Calculated properties

Within GGA-PBEsol, Ba4PtP (space group P2/m) (-0.5% biaxial strain in the (010) plane) is found to have a lowest zone-centre optic mode frequency (negative when imaginary) of 45.17 cm^-1. Sn7C (space group P-43m) (+1.5% shear, axes [001] and [110]) was studied in GGA-PBEsol, where its lowest zone-centre optic mode frequency (negative when imaginary) equals 35.35 cm^-1. Within GGA-PBEsol, In4Al3P6Sb (space group Cm) (+1.5% shear, axes [001] and [010]) is found to have a lowest zone-centre optic mode frequency (negative when imaginary) of 50.58 cm^-1. K2MgH3F (space group Immm) ((001) in-plane biaxial strain of +2%) was studied in GGA-PBEsol, where its lowest zone-centre optic mode frequency (negative when imaginary) equals 104.3 cm^-1, its average electronic part of the relative permittivity equals 2.844 and its n_∞ (orientational average) equals 1.686. Within r²SCAN, brownmillerite Sr2In2O5 (ε_[001] = +1%, uniaxial) is found to have a lowest zone-centre optic mode frequency (negative when imaginary) of 75.59 cm^-1, an average electronic part of the relative permittivity of 3.864 and a n_∞ (orientational average) of 1.966. Within GGA-PBEsol, TaBiV2O10 (space group Amm2) (on the lattice of TaNbV2O10) is found to have a lowest zone-centre optic mode frequency (negative when imaginary) of -57.16 cm^-1. Within GGA-PBEsol, TiNbSnC (space group P-6m2) is found to have a lowest zone-centre optic mode frequency (negative when imaginary) of 71.86 cm^-1, a phonon-limited basal-plane resistivity at 300 K of 20.27 micro-ohm cm, a phonon contribution to the c-axis resistivity at 300 K of 62.52 micro-ohm cm, a total EPC strength λ of 0.538 and an electron mean free path at 300 K of 5.219 nm. Cs4BeSb2 (space group R-3m) was studied in r²SCAN, where its lowest zone-centre optic mode frequency (negative when imaginary) equals 24.75 cm^-1, its lattice thermal conductivity at 300 K, averaged over x, y and z equals 0.521 W/m·K, its basal-plane (⊥ c) lattice thermal conductivity at T = 300 K equals 0.542 W/m·K, its lattice thermal conductivity in the c direction at 300 K equals 0.480 W/m·K and its κ_l,avg (300 K, no isotope scattering) equals 0.522 W/m·K. PdNi3Si2 (space group P4mm) was studied in MACE-MPA-0 (machine-learned potential), where its lowest zone-centre optic mode frequency (negative when imaginary) equals 116.2 cm^-1. TaNbPd2 (space group P4mm) (on the lattice of TaVPd2) was studied in PET-MAD-S 1.6 (machine-learned potential), where its lowest zone-centre optic mode frequency (negative when imaginary) equals 144.7 cm^-1. MgRuPdIn (space group F-43m) ((111) in-plane biaxial strain of -0.8%) was studied in r²SCAN, where its lowest zone-centre optic mode frequency (negative when imaginary) equals 158.6 cm^-1. Within MACE-MPA-0 (machine-learned potential), NaSbS (space group P2_1/m) is found to have a lowest zone-centre optic mode frequency (negative when imaginary) of 33.94 cm^-1. BeZnSe2 (space group I-42d) was studied in GGA-PBEsol, where its lowest zone-centre optic mode frequency (negative when imaginary) equals 85.95 cm^-1, its lattice thermal conductivity at 300 K, averaged over x, y and z equals 17.66 W/m·K, its basal-plane (⊥ c) lattice thermal conductivity at T = 300 K equals 17.84 W/m·K and its κ_l,avg (300 K, no isotope scattering) equals 19.05 W/m·K. Within GGA-PBEsol, CdZn3SeTe3 (space group Amm2) ((010) in-plane biaxial strain of +1%) is found to have a lowest zone-centre optic mode frequency (negative when imaginary) of 37.98 cm^-1. rock-salt TaC (ε_[111] = +3%, uniaxial) was studied in PET-MAD-S 1.6 (machine-learned potential), where its lowest zone-centre optic mode frequency (negative when imaginary) equals 501.2 cm^-1. TaMo3Au2 (space group Amm2) was studied in r²SCAN, where its lowest zone-centre optic mode frequency (negative when imaginary) equals 30.46 cm^-1.